DFT results

1. FeMn4Ni5 in C2/m, (110)-oriented surface, 7.7 Å film: GAM density of states within about 0.2 eV of the Fermi level 0.570 states/eV per atom, spin polarisation near the Fermi level -46.75 %, largest spin moment on one atom 4.047 μB
2. Cs2PtF4Cl2 in I4/mmm, (100) surface, 3.5 Å film: HSE12 electron affinity 3.48 eV
3. MgZnO2 in Cmmm, neutral Zn-on-Mg antisite (site 2 of 2), 24-atom cell: r2SCAN meta-GGA mean outward shift of the defect site's first shell of neighbours 0.020 Å, largest shift of a host atom 0.023 Å
4. Rb3NaBe2F8 in P-3m1, Li substituting for Be, 25% Li: r²SCAN+rVV10 computed widest gap near the Fermi level 7.359 eV, computed gap between filled and empty levels 0.000 eV
5. TiIrRh2 in P4/mmm: r2SCAN meta-GGA computed band gap 0.00 eV
6. Al4MnNi2 in R-3m, Zn-for-Ni substitution, 1 in 8: GGA-PBEsol lattice constant a 4.053 Å, lattice constant c 19.62 Å, mean distance from the doped site to its 11 nearest neighbours 2.630 Å, change in volume per atom 1.231 %
7. Cr3Cs2KTe6 in C2/m: r²SCAN+rVV10 (remark: doubtful: it includes the strain energy of another functional's geometry) energy of mixing from CsCrTe2 and KCrTe2 in the R-3m structure 11.21 meV/atom
8. In3Mg4 in P63/m, (0001)-oriented surface, 7.9 Å film: r2SCAN meta-GGA work function 3.83 eV
9. Al2IrMg4Pt in P-6m2, (11-20)-oriented surface, 10.8 Å film: PET-OMat-S (machine-learned potential) surface energy 1.19 J/m²
10. Au4CuGa in Cmmm: r²SCAN+rVV10 formation energy -0.08 eV per atom
11. AgCoF4 in Cmmm, (010)-oriented surface, 10.9 Å film: r2SCAN meta-GGA (remark: not the ground state) net magnetic moment 0.67 μB per atom
12. NiPd2Te4 in C2/m, (001)-oriented surface, 11.6 Å film: HSE06 hybrid DFT computed band gap 0.00 eV